[r2SCAN] ZrAg3F8 (Pm-3m): net spin moment = 0.08 μB per atom